Computed values

- SrCuZn(PO$_{4}$)$_{2}$ (P$\bar{1}$): hybrid DFT (HSE06) calculated energy band gap 4.25 eV
- wurtzite-stannite copper cadmium germanium sulfide: DFT (r2SCAN) energy of the next band above the CBM at the same k-point, relative to the CBM 0.72 eV, smallest energy separation to the next band among states near the valence band maximum 0.00 eV, lowest hole effective mass in any crystal direction 0.54 m₀, effective hole mass m$_{h}$* along the direction of largest mass 1.91 m₀, absolute VBM offset between spin channels 0.00 eV, energy separation to the next band at the valence band maximum 0.08 eV